Calculated properties

| Formula | Space group | Theory | Remark | Energy given off on taking up solid S [eV per S atom] |
|---|---|---|---|---|
| Re2Co21B6 | Fm-3m | r2SCAN | the crystal is unstable | 1.07 |